Simulation summary

At the r2SCAN meta-GGA level, Ba2BiRuO6 [P63/mmc] shows a mean Ba Bader volume of 24.6 Å^3, a mean Bi Bader volume of 16.2 Å^3, a mean Ru Bader volume of 9.7 Å^3 and a mean O Bader volume of 14.3 Å^3.

At the r2SCAN shifted to the HSE06 gap level, Ac2(CN2)Se2 [No. 12] shows a threshold energy for direct absorption of 1 per micrometer of 3.96 eV, a calculated excess of the optical onset over the energy gap of 0.25 eV, a threshold energy for direct absorption of 10 per micrometer of 4.32 eV, a direct contribution to the absorption coefficient at 589 nm of 0.00 per μm and an ideal solar cell efficiency for a 0.5 μm thick absorber with direct absorption only of 0.1 %.

According to r2SCAN meta-GGA, Ce2PuN4 [Pbam] has an electron band mass of 6.70 mₑ.

According to r2SCAN shifted to the HSE06 gap, Tl2AgPu3O12 [No. 12] has a long-wavelength index of refraction of 2.41, an electronic dielectric constant of 5.80, a RI at 589 nm of 2.73, a long-wavelength refractive-index anisotropy of 0.144, a birefringence at 589 nm of 0.379 and a threshold energy for direct absorption of 1 per micrometer of 2.20 eV.